[PET-OMAD-S (machine-learned potential)] 4H diamond (carbon) (space group P6₃/mmc) (remark: without LO-TO splitting): highest zone-center phonon = 1296 cm⁻¹; vs expt.: C (diamond, Fd-3m): highest zone-centre phonon = 1331 cm⁻¹ (Raman)